First-principles data

DFT-HSE06 run on intermetallic Hf2Pt3Pd(110) surface (#99), 7.2 Å thick layer (remark: doubtful: it includes the strain energy of another functional's geometry) finished: surface energy = 1.52 J/m²